Task: estimate the DD-r2SCANH with spin-orbit coupling result for Cu2InBSe4 (space group I-4).
Answer: DD-r2SCANH minimum direct gap minus fundamental gap 0.00 eV

Q: What does DFT (r2SCAN) give for Fe3GaN (space group R-3m)?
A: The magnetic moment per atom is 0.0 μB/atom.